Q: What does revPBE give for antiperovskite AlCSc3 in Pm-3m, cubic?
A: The lowest q = 0 optical phonon frequency ν_opt (minus sign if imaginary) is 188.5 cm^-1.

Task: estimate the PET-OMat-S (machine-learned potential) result for tetragonal Al3As2P in I-4m2, tetragonal (remark: without LO-TO splitting).
Answer: top zone-centre optical mode 419 cm^-1

Q: What does PBEsol give for L10 FeNi in P4/mmm, tetragonal?
A: The average DOS within approximately ±0.2 eV of the Fermi level is 0.627 states/eV per atom, the average band velocity magnitude at E_F is 4.506 10⁵ m/s, the spin polarization around the Fermi energy is -30.38 % and the largest atomic spin magnetic moment is 2.522 Bohr magnetons.
Measurements on Fe0.5Ni0.5 (alloy, Fm-3m) find an ordered moment of 2.6 μB (for Fe, neutron diffraction and magnetometry).

Q: What does PBE give for rhombohedral ordered Ge0.2Si0.8C in R3m, rhombohedral?
A: The conduction-band effective mass is 0.33 m_0.